Calculations on a (11-20)-oriented AlGaPSb surface in R3m (8.3 Å film) with r2SCAN meta-GGA yield an electron affinity of 4.06 eV.